Calculated properties

Within MGGAC, Fr₂MnCl₆ (francium manganese chloride) (Fm3̄m) is found to have an electron effective mass of 1.54 electron masses.
Within HSE06+BSE, AlSiCN (P3m1) (+1.5% biaxial strain parallel to (112̄0)) is found to have a refractive index at 589 nm with excitons of 2.549.